Simulation summary

formula  symmetry  system  method  volume [Å³/atom]
AgKRbSb  #40  -  rev-vdW-DF2  35.5
HRbS  #87  -  SCAN0  22.5
YScHf  I4mm  -  GGA-PBEsol  24.8
Cd$_6$SSe$_7$Zn$_2$  #156  under biaxial strain of +4.5% in the (0001) plane  Stillinger-Weber (force field)  27.5